1. luzonite Ga3AlAs4 in P-43m, interstitial Ni, an ordered alloy: r2SCAN with HSE06 band edges (remark: a lower state may be missing; such peaks were too low in GaN) emission peak energy for radiative electron capture in charge state +1 1.16 eV